* thermal ALD of Pt on Pt(111) from Pt(MeCp)(CH3)3, then O3, then H2, doses: 10 Pa for 2 s then 100 Pa for 10 s then 100 Pa for 10 s, with 5 s purges: a mean-field microkinetic model on r2SCAN+rVV10//rev-vdW-DF2 (worse than guessing on published processes) (remark: this model missed its lab check; the model has no sink for the precursor's carbon, so any that stays limits growth; self-limited growth) net growth per cycle of platinum at a deposition temperature of 100 °C 1.2 atoms/nm², net growth per cycle of platinum at a deposition temperature of 200 °C 1.5 atoms/nm², net growth per cycle of platinum at a deposition temperature of 300 °C 2.2 atoms/nm², net growth per cycle of platinum at a deposition temperature of 400 °C 2.3 atoms/nm²